{"compound": "α-cristobalite SiO₂(101) with a single-silanol density of 4.9 nm⁻²", "system": "band of the O-H stretch of weakly hydrogen-bonded OH bonded to Si (the higher in wavenumber of 2 such; 2 modes per cell) at the reacting site after the step O-MoOCl3* + H → O-MoOCl2* + HCl (earlier: MoOCl4 binds at O-H and loses Cl as HCl), 1.6 nm² per periodic cell", "method": "DFT-PBEsol", "remark": "such values missed their lab check in r2SCAN+rVV10; the product may have lower forms", "harmonic wavenumber (intensity-weighted mean) [cm-1]": 3574}
{"compound": "amorphous Si₃N₄ at surface coverages of 4.3 nm⁻² for NH₂ and 4.3 nm⁻² for NH", "system": "band of the symmetric N-C stretch of CH3 bonded to N (mixed with the rock of CH3 bonded to N; the higher in wavenumber of 2 such; 2 modes per cell) at the reacting site after the step N-H* + Hf(NMe2)4 → N-Hf(NMe2)3* + HNMe2, 1.2 nm² per periodic cell", "method": "r2SCAN+rVV10", "remark": "such values missed their lab check in r2SCAN+rVV10; one small patch, and a learned potential made the glass; the product may have lower forms", "harmonic wavenumber (intensity-weighted mean) [cm-1]": 972, "harmonic wavenumber with D in place of H [cm-1]": 839}
{"compound": "2×1-reconstructed (100) face of silicon with one hydrogen atom chemisorbed on every dimer atom", "system": "gain peak (mostly the C-C stretch of CH bonded to two C and Hf) in the infrared difference spectrum (after less before, reacting groups only, field normal to the surface, 20 cm-1 line width) of the step Si-H* + Hf(MeCp)2Me(OMe) → Si-Hf(MeCp)2(OMe)* + CH4, 1.2 nm² per periodic cell", "method": "r2SCAN+rVV10", "remark": "the product may have lower forms", "harmonic wavenumber [cm-1]": 1523}
{"compound": "pristine Ru(0001)", "system": "band of the symmetric C-H stretch of CH3 bonded to Si (one mode per cell) at the reacting site before the step SiMe3* → SiMe2* + Me* (earlier: SiMe3(NMe2) dissociates at its bond to NMe2), 1.0 nm² per periodic cell", "method": "r2SCAN+rVV10", "remark": "such values missed their lab check in r2SCAN+rVV10", "harmonic wavenumber [cm-1]": 2985, "anharmonic wavenumber (Morse estimate) [cm-1]": 2856, "harmonic wavenumber with D in place of H [cm-1]": 2143}